{"formula": "PH3 on fluorinated cubic bixbyite Y2O3(111) with F_br at 3.1 nm⁻²", "case": "associative (non-dissociative) adsorption at 0.52 nm⁻²", "xc": "ωB97M-V//r2SCAN+rVV10", "remark": "not checked against measurements", "ΔE_ads (negative means binding) [eV]": -0.58}
{"formula": "AB-type thermal ALD of Mo on the Mo(110) surface (A = MoO2(acac)2, B = HCOOH)", "case": "doses: 10 Pa for 2 s then 100 Pa for 10 s, with 5 s purges, acac: acetylacetonate", "xc": "a mean-field microkinetic model on rev-vdW-DF2 (worse than guessing on published processes)", "remark": "this model missed its lab check; the model has no sink for the precursor's carbon, so any that stays limits growth; saturation is unsure, as dense layers rebuild the surface; no growth of Mo; that may be false, as this functional puts deposition too far uphill", "net Mo growth per cycle at 400 °C [atoms/nm²]": 0.00}
{"formula": "PhSH adsorbed on amorphous SiO2 with 4.1 OH per nm²", "case": "associative (non-dissociative) adsorption at 0.69 nm⁻²", "xc": "r2SCAN+rVV10", "remark": "one small patch, and a learned potential made the glass; the surface is metastable, as it has a lower form", "E_def(surface) [eV]": 0.06, "deformation energy of the adsorbate [eV]": 0.01, "interaction energy (E_int) of the distorted fragments, adsorbate and surface [eV]": -1.01, "nonlocal dispersion contribution to the adsorption energy [eV]": -0.49}
{"formula": "the gas-phase dissociative electron attachment e⁻ + MoCl3(OMe) → MoCl2(OMe)⁻ + Cl", "xc": "B2GP-PLYP-D3(BJ)//ωB97X-D3(BJ)", "remark": "not checked against measurements", "0 K thermochemical threshold energy [eV]": 1.86}
{"formula": "CH3NC(CH3)NCH2 ligand detachment from Rh(CH3NC(CH3)NCH2)(CO)2* to give Rh(CO)2* and CH3NC(CH3)NCH2* on the Al/Rh termination of RhAl(110)", "xc": "harmonic transition-state theory on r2SCAN+rVV10//rev-vdW-DF2", "remark": "the same calculation in rev-vdW-DF2 missed its lab check on barriers", "log10(k_1/s⁻¹), forward step, T = 200 °C": 10.3, "log10(k_1/s⁻¹), forward step, T = 300 °C": 10.7, "log10(k_1/s⁻¹), forward step, T = 400 °C": 11.0, "log10 of the backward rate constant in site⁻¹ s⁻¹ at 300 °C and unit coverages": 4.4}
{"formula": "Co(CH2CCH2)(CO)2/Co(0001) adsorption system", "xc": "rev-vdW-DF2", "remark": "this method missed its lab check; some starts fell apart, so it may be short-lived", "formation energy referenced to solid Co and gas-phase CH4, H2O and H2 [eV]": 5.54}
{"formula": "the reaction W(CH3C(CH2)(CH3)N)((CH3)3CN)* → W((CH3)3CN)* + CH3C(CH2)(CH3)N* on W(110)", "xc": "rev-vdW-DF2", "remark": "this method puts whole depositions too far uphill; a ligand is bound by another atom than usual; a bond is so stretched that an adsorbate may be little more than its pieces", "ΔE_rxn (species adsorbed separately) [eV]": -0.15}
{"formula": "reaction SiN(CH3)2* + H* → HN(CH3)2* + Si* on Si-terminated TiSi(210) (axes b < c < a)", "xc": "harmonic transition-state theory on RPBE//rev-vdW-DF2", "remark": "the saddle is only one stage's, and another may be higher; DFT didn't follow the whole path", "lg(k_f/s⁻¹) at 200 °C, site-normalised, unit coverages": 1.6, "lg(k_f/s⁻¹) at 300 °C, site-normalised, unit coverages": 3.7, "lg(k_f/s⁻¹) at 400 °C, site-normalised, unit coverages": 5.2, "log10 of the backward rate constant in site⁻¹ s⁻¹ at 300 °C and unit coverages": 1.5}
{"formula": "gaseous MoBr4⁺", "case": "doublet, cation of: molybdenum tetrabromide", "xc": "ωB97X-D3(BJ)", "centre-to-ligand Mo–Br distance [Å]": 2.293, "θ_min(Br–Mo–Br) [degrees]": 107, "maximum Br-Mo-Br angle [degrees]": 111}
{"formula": "aqueous germanium–germanium bond oxidation in the Ge(GeH3)2F–GeH3 cluster model of Ge with HO2⁻ as the oxidant", "case": "1 M etchant, +3 explicit H2O, multi-step oxidation", "xc": "r2SCAN-D4/SMD//B3LYP-D4", "remark": "this method missed its lab check", "Gibbs free energy of the reactant complex relative to the separated reactants at 25 °C [kJ/mol]": 17.4, "ΔG of the adduct intermediate with respect to the separate reactants at 25 °C [kJ/mol]": -9.1, "ΔG‡ of TS2 measured from the separated reactants at 25 °C (Ge–O formation with Ge–Ge and O–O scission) [kJ/mol]": 28.1, "ΔG_PC relative to isolated reactants (T = 25 °C) [kJ/mol]": -363.0}
{"formula": "F2 on Ru(0001)-(1×1)-H with H in fcc hollow sites", "case": "coverage 0.99 per nm², reacted: split into HF (with H from the surface, unbound) and F (on Ru), 1 F-F bond opened", "xc": "vdW-DF2", "remark": "not checked against measurements", "reaction energy for chemisorption from the gas, with reaction at the surface (negative = exothermic) [eV]": -5.50}
{"formula": "In on B's site beside a vacancy of N in free-standing monolayer h-BN", "xc": "HSE06 hybrid DFT", "remark": "depends on the cell's size; not checked against measurements", "complex binding energy (energy cost of separating the pair) for neutral defects [eV]": 5.08}
{"formula": "β-Si3N4(0001) surface terminated with 6.0 NH2 and 6.0 NH per nm²", "case": "band of the symmetric N-H stretch of weakly hydrogen-bonded NH2 bonded to Si (one mode per cell) at the reacting site before the step N-H* + SiH2I2 → N-SiH2I* + HI, lateral cell size 1.5 nm²", "xc": "r2SCAN+rVV10", "average length of the stretching bonds [Å]": 1.011, "Cartesian force constant of the bonded pair projected onto the bond axis [eV/Å²]": 41.9, "H-bond length d(H···N) [Å]": 2.24}
{"formula": "the gas-phase dissociative ionization e⁻ + GaBr3 → GaBr2⁺ + Br + 2 e⁻", "xc": "r2SCAN-D4//ωB97X-D3(BJ)", "remark": "not checked against measurements", "0 K thermochemical threshold energy [eV]": 11.41}
{"formula": "orthorhombic HfO2(100) slab supported on non-crystalline SiO2", "case": "Si atom (bonded to 4 O at 1.59 to 1.64 Å; bonded to the added O; 0.5 Å into the amorphous SiO2 from the interface) at interstitial O (charge -2; 0.6 Å into the amorphous SiO2 from the interface) in a stack", "xc": "HSE06 hybrid DFT", "remark": "one small model of the interface", "ground-state intrinsic atomic orbital (IAO) charge on the silicon atom [e]": 1.74}
{"formula": "AbC/AcB structure of antiparallel (AP) bilayer SnS2", "case": "ε_biaxial = -4%, registry given bottom first, anions in caps", "xc": "rev-vdW-DF2", "remark": "not checked against measurements", "absolute VBM position (referenced to the vacuum above) [eV]": -6.535, "conduction-band minimum (CBM) measured from the upper-surface vacuum level [eV]": -5.339}